DFT results

We ran r2SCAN+rVV10 on 1,3-dimethylimidazol-2-ylidene adsorbed on Ru(0001), with a quarter layer of O in hcp hollows (2×2) (coverage 0.99 per nm², intact) (remark: a bond of the surface opens) and found that its deformation energy of the substrate is 3.85 eV, its deformation energy of the adsorbate is 2.33 eV, its interaction energy between the deformed adsorbate and the deformed surface is -9.01 eV and its change in nonlocal dispersion energy on adsorption is -0.83 eV.
We ran r2SCAN+rVV10 on monoclinic HfO<sub>2</sub>, space group P21/c, with Ce substituted on 6.25% of the cation sublattice (clamped to the polar phase's (001) plane at -1% biaxial strain, in its own lowest orientation, one quasi-random Hf30Ce2O64 cell) and found that its density (ρ) is 10.119 g/cm³ and its effective phonon frequency of the polar modes is 348 1/cm.
When surface-bound AlBr<sub>2</sub>I on aluminum-terminated Al<sub>3</sub>Ta(110) is calculated with rev-vdW-DF2, the minimum adsorbate–surface Al–Ta distance is 2.68 Å, the shortest adsorbate-surface Al-Al bond length is 2.89 Å, the minimum adsorbate–surface Br–Al distance is 2.67 Å, the minimum adsorbate–surface I–Al distance is 3.11 Å, the intra-adsorbate Al–Br bond length is 2.47 Å and the intra-adsorbate Al–I bond length is 2.70 Å.
We ran PBE0-D3(BJ) on gaseous TeCl(NEtMe) and found that its distance from the central Te to the ligand Cl atom is 2.388 Å, its distance from the central Te to the ligand N atom is 1.961 Å, its intrinsic atomic orbital charge on the central Te is 0.58 e and its QTAIM atomic charge q(Te) at the central atom is 0.89 e.
We ran HSE06 on r2SCAN geometries on ZnO:Hf (P6₃mc) with [Hf] = 8.8×10²⁰ cm⁻³ (2.08% of Zn sites) (periodic array of neutral dopants, at the undoped r2SCAN lattice, no spin-orbit coupling) (remark: this method missed its lab check) and found that its calculated change in E<sub>g</sub> with doping (host-like valence edge to host-like conduction edge) is -0.189 eV.
We ran transition-state theory with Eckart tunneling on ωB97M-V//ωB97X-D3(BJ) on the homogeneous gas reaction in which Si(CH<sub>3</sub>)<sub>4</sub> and SiH<sub>2</sub>Cl<sub>2</sub> swap ligands to yield SiCl(CH<sub>3</sub>)<sub>3</sub> and SiH<sub>2</sub>ClCH<sub>3</sub> (remark: not checked against measurements) and found that its log10 of the reaction efficiency k/k<sub>coll</sub> at 100 °C in the high-pressure limit is -36.6, its log10 of the reaction efficiency k/k<sub>coll</sub> at 200 °C in the high-pressure limit is -30.0, its log10 of the reaction efficiency k/k<sub>coll</sub> at 300 °C in the high-pressure limit is -25.8 and its log10 of the reaction efficiency k/k<sub>coll</sub> at 400 °C in the high-pressure limit is -22.7.
We ran RPBE on the Nb adatom on Al/Nb-terminated D022 Al3Nb(112) (ideal cut) (remark: not checked against measurements; its lowest form is Nb on Al's site plus Al adatom; uses lower magnetic states in which it wasn't relaxed) and found that its effective formation energy with chemical potentials set by the stoichiometric bulk crystal at 300 °C is 2.03 eV.
We ran transition-state theory on ωB97M-V//r2SCAN+rVV10 on the reaction SiHCl(g) + H* → SiH2Cl* (insertion in a surface bond) at a surface Si atom on 4H-SiC (0001) surface with all dangling bonds capped by H (0.98 nm² cell) (remark: not checked against measurements) and found that its log₁₀ of the rate of crossing the barrier from the gas, per free site, in s⁻¹, at p = 1 Torr and T = 1100 °C is 1.8, its log₁₀ of the rate of crossing the barrier from the gas, per free site, in s⁻¹, at p = 1 Torr and T = 1350 °C is 1.9 and its log₁₀ of the rate of crossing the barrier from the gas, per free site, in s⁻¹, at p = 1 Torr and T = 1600 °C is 2.0.
We ran RPBE on rescaled r2SCAN geometries on a suspended (111)-oriented film, 2.36 nm in thickness, of ScAl<sub>3</sub> (Pm-3m) (10 atomic layers, 300 K, current along [1-21]) (remark: not checked against measurements) and found that its ballistic electrical conductance per unit transverse length is 12.1 G₀/nm, its ballistic conductance normalised to cross-sectional area is 0.391 ×10¹⁵ S/m², its bulk-normalized ballistic conductance per area is 0.703 and its (σ/τ)/(σ/τ)_bulk at equal constant τ is 0.446.
When polar orthorhombic (Pca21) HfO2 with Ba on 3.12% of the cation sites and compensating vacancies on 1.56% of the O sites ((001) film at +1% biaxial strain, one quasi-random Hf31BaO63 cell) is calculated with r2SCAN+rVV10 (remark: not checked against measurements), the mean strain-clamped static permittivity, electronic plus ionic is 22.4, the through-thickness static dielectric constant at fixed strain is 23.1, the tr(ε<sub>∞</sub>)/3 is 4.70, the static relative permittivity ε<sub>r</sub> along the long axis a at constant strain is 20.0, the ε<sub>b</sub> at fixed strain (static) is 23.9 and the static k value along the polar c axis at fixed strain is 23.1.
We ran r2SCAN on an O atom (bonded to 1 In and 2 Ga; 2.90 Å from the defect) at an O vacancy holding one H (charge +1; as H on metal; the missing O was bonded to 3 In and 1 Ga; nearest metals In at 2.2 Å, Ga at 2.3 Å, In at 2.3 Å, In at 2.7 Å and Ga at 3.6 Å) in amorphous-phase InGaZnO<sub>4</sub> (remark: not checked against measurements; a learned potential made the glass; without the cell's charged background, about 0.2 eV higher per unit of positive charge; with the core hole its sign may differ) and found that its initial-state ΔBE(O 1s) vs. the O mean in the defect-free film is 0.12 eV and its defect-induced initial-state shift in the O 1s binding energy of the same atom is -0.03 eV.
We ran rev-vdW-DF2 on the band of the rock of NH2 bonded to Ga (mixed with the wag of NH2 bonded to Ga; the 2nd highest in wavenumber of 3 such; 4 modes per cell) on (0001) surface of GaN with three quarters of the outermost gallium atoms bonded to NH<sub>2</sub> and the remainder to NH<sub>3</sub> (1.0 nm² cell) (remark: the slab has an unscreened polarization field) and found that its intensity-weighted ⟨ν̃_harm⟩ is 816 1/cm.
When interstitially segregated N at the Σ3 (111)[1-10] STGB in bcc Mo (one N atom per 0.17 nm² of boundary, pulled along its normal at 0 K with the lateral lattice held, 30-site bicrystal 4.5 Å across at its narrowest with boundaries 14 Å apart, strain counted from the clean bicrystal's length) is calculated with r2SCAN (remark: a rearranged structure's, as it gave way in part first, so it may depend much on the loading steps), the distance between the Mo-N neighbours that the load stretches most (at the highest stress) is 3.37 Å, the radius of the largest void, to the nearest nucleus (at the highest stress) is 2.2 Å and the largest lateral slip between neighbouring atoms (at the highest stress) is 0.7 Å.
We ran r2SCAN ΔSCF on r2SCAN+rVV10 geometries on a surface Si atom (bonded to 4 Ni and Si, and to W of the adsorbate; 0.2 Å above the adsorbate-free surface's top heavy atom) beside reacted WOCl4 (split into Cl3OW (on Ni and Si) and Cl (on Si)) on NiSi(010) (clean surface, Pnma indexing, b = shortest axis) (coverage 0.89 per nm²) (remark: its lab check passed, but had no case like this; the thin slab distorts; the surface is metastable, as it has a lower form; other products may be lower) and found that its Si 2p3/2 binding energy (referenced to the Fermi level, calibrated to one measured line) is 98.74 eV, its Si 2p3/2 core-level shift with respect to the substrate line is -0.83 eV, its Si 2p3/2 CLS in the initial-state approximation, relative to the substrate peak is -0.82 eV and its core-hole screening contribution to the Si 2p3/2 BE shift relative to the substrate signal is -0.01 eV.
We ran rev-vdW-DF2 on the decomposition SiHCl* → SiH* + Cl* over Si-terminated PtSi(011), indexed with b < a < c (remark: this method missed its lab check) and found that its activation barrier relative to the adsorbed reactant is 0.39 eV.
We ran HSE06 (relaxed in HSE06) on N occupying the oxygen site in amorphous 5:1:3 In-Ga-Zn oxide (at an O site originally bonded to Zn at 1.91 Å, Zn at 1.99 Å, In at 2.25 Å) (remark: a learned potential made the glass; not checked against measurements, and a related check on crystals missed; the RPA puts such levels lower in energy; one site in one model) and found that its transition level ε(+1/-1) measured down from the CBM is 0.42 eV.
When B substituting for Si at the coincidence interface of B20 CoSi(001) with Ta-terminated WC-type TaN(0001) (substituting on the most open Si site, one solute atom per 1.54 nm², matched at 8:21 surface cells, rotated by 0°, TaN strained by -0.5% and -1.5%) is calculated with r2SCAN (remark: not checked against measurements; an idealized interface, with no sites tried inside the TaN; the host has moments that may be an artifact; the interface was relaxed in a higher electronic state), the E<sub>seg</sub> relative to a substitutional site in bulk CoSi (negative if bound) is -0.25 eV.
When initially bare Si0.5Ge0.5(100), with buckled dimers (p(2×2)), after adsorbing 13.1 Br per nm² (1.23 nm² cell) is calculated with r2SCAN+rVV10 (remark: a rebuilt layer, which a real surface needn't reach; one random arrangement of the alloy), the initial mean Bader charge of surface Si later bonded to 1 added Br is 0.11 e, the final-state mean Bader charge of surface silicon bonded to 1 added Br is 0.71 e, the average intact back-bond distance to Ge and Si prior to modification, for surface Si subsequently coordinated by 1 added Br is 2.384 Å and the mean interatomic distance along the retained back-bonds between surface Si bound to 1 newly introduced Br and its Ge and Si neighbours, following modification is 2.377 Å.
We ran optB88-vdW//rev-vdW-DF2 on OCH(O)NCHO(ads) on Cu(111) (remark: the same calculation in rev-vdW-DF2 missed its lab check) and found that its formation energy ΔE<sub>f</sub> with respect to gaseous H<sub>2</sub>O, CH<sub>4</sub>, NH<sub>3</sub> and H<sub>2</sub> is 4.04 eV.
We ran r2SCAN-D4//ωB97X-D3(BJ) on the gas-phase monomerization of [ZnCl<sub>2</sub>]2 (remark: not checked against measurements) and found that its BDE(0 K) is 0.95 eV.
We ran r2SCAN+rVV10 on a shorted metal-ferroelectric-metal structure of Pca2_1 Hf<sub>0.5</sub>Zr<sub>0.5</sub>O<sub>2</sub>(001) with Ti-terminated TiB<sub>2</sub>(0001) as top and bottom electrodes (8 cation planes thick, ordered alloy, AlB2-type TiB2 strained to fit the film, abrupt single-domain model, polarization counted from cubic fluorite, at the interface that the polarization points toward) (remark: not checked against measurements; the film reconstructed here) and found that its film–electrode spacing, measured from the outermost cations to the first electrode plane is 2.59 Å, its rumpling of the electrode's first atomic plane is 0.18 Å, its Q<sub>Bader</sub>/A of the electrode's nearer half is 5.63 e/nm², its average Bader charge of the film's outermost O atoms is -1.39 e and its maximum vertical offset Δz of the film's O from its outermost cations (positive toward the electrode) is 1.51 Å.
When an N atom (in C4H12HfN2; bonded to 2 C and Hf, and to Zn of the surface; one of 2 alike) of the adsorbed product of the step Hf(NMe2)3* → Hf(NMe2)2* + NMe2* (earlier: Hf(NMe2)4 dissociates at its bond to NMe2) on unfunctionalized (10-10) face of ZnO in the wurtzite structure (coverage 0.75 per nm²) is calculated with r2SCAN on r2SCAN+rVV10 geometries (remark: the product may have lower forms), the N Bader charge (ground state) is -1.27 e, the Bader charge of N with the core hole (hole charge included) is -1.20 e, the number of electrons gained by the adsorbate on core-hole formation from Bader analysis, which overestimates the charge transfer is 0.33 and the full span of initial-state N 1s XPS shifts within the set of like atoms (highest − lowest) is 0.21 eV.
We ran HSE06 on a defect pair of a substitutional nitrogen impurity at the oxygen site and a substitutional carbon impurity at the oxygen site in α-Al<sub>2</sub>O<sub>3</sub> (charge +2, spin 1/2, about C1 symmetry, nucleus: Al with 4 O at 1.78 to 2.06 Å, 1 N at 1.97 Å and 1 C at 2.14 Å, 2.14 Å from the atom with the most spin) (remark: the isotropic part lacks core polarization) and found that its ²⁷Al isotropic hyperfine coupling constant is -5.52 MHz and its axial hyperfine coupling constant b of ²⁷Al with A∥ = a + 2b is 4.39 MHz.
We ran HSE06 (relaxed in HSE06) on N on O's site in amorphous In-Ga-Zn oxide (In:Ga:Zn = 3:2:1) (at an O site originally bonded to In at 2.08 Å, In at 2.13 Å, In at 2.27 Å) (remark: a learned potential made the glass; not checked against measurements, and a related check on crystals missed; one site in one model) and found that its transition level ε(+1/0) measured down from the CBM is 0.56 eV, its transition level ε(0/-1) measured down from the CBM is 1.01 eV, its transition level ε(+1/-1) measured from the VBM is 1.65 eV, its transition level ε(+1/0) measured from the VBM is 1.87 eV and its transition level ε(0/-1) measured from the VBM is 1.42 eV.
We ran r2SCAN on Mg at the coincidence interface of Cu(111) with N-terminated WC-type TaN(0001) (one solute atom per 0.66 nm², matched at 4:3 surface cells, rotated by 30°, TaN strained by -0.6% and -0.6%) (remark: not checked against measurements; an idealized interface, with no sites tried inside the TaN; the fracture surfaces are metastable) and found that its free-surface segregation energy in copper, solute on the Cu fracture surface, referenced to a bulk substitutional site (negative if bound) is -0.60 eV.
When PbCaLi (P-6m2) (r2SCAN structure) is calculated with r2SCAN + Boltzmann transport with a constant mean free path (remark: this method missed its lab check), the apparent Hall density at T = 295 K based on the magnitude of the average R<sub>H</sub> is 0.420 ×10²² cm⁻³ and the Hall mobility per nm of mean free path at 295 K is 4.25 cm2/V·s.
When the gas-phase dissociative ionization e⁻ + Sn(OH)(dmamp) → Sn(dmamp)⁺ + OH + 2 e⁻ (dmamp: 1-dimethylamino-2-methyl-2-propoxo) is calculated with PBE0-D3(BJ)//ωB97X-D3(BJ) (remark: not checked against measurements), the thermochemical threshold E<sub>th</sub>(0 K) is 9.35 eV.
We ran r2SCAN ΔSCF on r2SCAN+rVV10 geometries on a C atom (in CH3; bonded to 3 H, and to Si of the surface) of reacted AlMe3 (split into C2H6Al (on O) and CH3 (on Si)) on dehydrated a-SiO<sub>2</sub> (strained, exposed Si sites, 1.4 free OH nm⁻²) (coverage 0.69 per nm²) (remark: its lab check passed, but had no case like this; one small patch, and a learned potential made the glass; the surface is metastable, as it has a lower form; other products may be lower) and found that its binding energy E<sub>b</sub> of the carbon 1s level with respect to the vacuum level of the surface without adsorbates (calibrated to one measured line) is 290.44 eV.
We ran HSE06 on r2SCAN geometries on an O atom (bonded to 1 In, 1 Ga and 1 Zn; to 1 In, 2 Ga and 1 Zn without the defect; 3.22 Å from the defect) at interstitial H (charge +1; as a hydroxyl; nearest metals Zn at 2.4 Å, Ga at 2.5 Å, In at 2.7 Å, Zn at 2.8 Å and Ga at 3.1 Å) in amorphous mixed oxide of indium, gallium and zinc in the atomic proportions 2:1:1 (remark: such values missed their lab check; a learned potential made the glass) and found that its ¹⁷O C_Q is 3.56 MHz.
When the transition state of the gas-phase reaction Si(CH3)2(N(CH3)2)2 + Si(OCH3)(OSiH3)3 → Si(CH3)2(OCH3)(N(CH3)2) + Si(OSiH3)3(N(CH3)2) (singlet path; second reactant: a molecular model of a methoxy group; surface modeled: silica) is calculated with ωB97X-D3(BJ), the absolute value of the imaginary frequency is 60 1/cm and the sum of Hirshfeld charges on the atoms of the first reactant is 0.16 e.
When the reaction H(surface) + HF(g) → F(surface) + H2(g) on silicon (111), monolayer hydrogen-terminated (one H per top Si atom), after 2.6 H per nm² are replaced by fluorine (1.15 nm² cell) is calculated with r2SCAN+rVV10 (remark: this method missed its lab check on metals), the average reaction energy from zero to this coverage is -1.02 eV and the incremental reaction energy, averaged from 0.9 per nm² up to this coverage is -1.01 eV.
We ran r2SCAN+rVV10 on wurtzite GaN doped with 4.17% B on the cation sites ((0001) film at +3% biaxial strain, one quasi-random Ga46B2N48 cell) (remark: the same calculation in HSE06 missed its lab check) and found that its calculated VBM–CBM gap (counting any defect levels) is 2.10 eV.